Task: estimate the rMS-RPBEl result for Fe3NiSi4 (R3, No. 146).
Answer: DOS within ~0.2 eV of E_F 0.234 states/eV per atom, spin polarization near the Fermi level -19.72 % and largest atomic spin magnetic moment 0.674 Bohr magnetons

Q: What does SevenNet-l3i5 (machine-learned potential) give for TiPt2Al4 (R-3m, No. 166) (+1.5% biaxial strain in the (11-20) plane)?
A: The volume is 16 Å³/atom.

Q: What does SevenNet-l3i5 (machine-learned potential) give for La4PdAg3 (Pmm2, No. 25)?
A: The softest optical mode frequency at q = 0 (negative if unstable) is 25.36 cm^-1.

Task: estimate the hybrid DFT (HSE06) result for AgCu3Au3 (I4mm, No. 107).
Answer: calculated bandgap energy 0.0 eV